Simulation summary

formula	symmetry	method	remark	result
InPdHf	P6₃/mmc	WC	doubtful: it includes the strain energy of another functional's geometry	energy of formation -0.5 eV/atom
HgMn₃S₃Te	Pmm2	optB86b-vdW	not the ground state	net moment 1.9 μB/atom
ordered Zn₀.₅Hg₀.₅Se₀.₅Te₀.₅	P3m1	B1WC	-	theoretical smallest direct gap 0.332 eV
ordered HgS₀.₂Te₀.₈	Imm2	DFT (PBEsol)	-	volume 32 Å³/atom